First-principles data

formula & functional & remark & migration energy of the substitutional phosphorus–rhodium vacancy complex along [001] [eV] & migration energy of the substitutional phosphorus–rhodium vacancy complex along [1$\bar{3}$0] [eV] & P interstitial/interstitialcy migration energy, [001] direction [eV] & P interstitial/interstitialcy migration energy, [1$\bar{3}$0] direction [eV] \\
\hline
P migration along the Σ5 (310)[001] symmetric tilt grain boundary in fcc Rh & RPBE & the same calculation in r2SCAN missed its lab check & 1.06 & 1.06 & 1.30 & 1.50 \\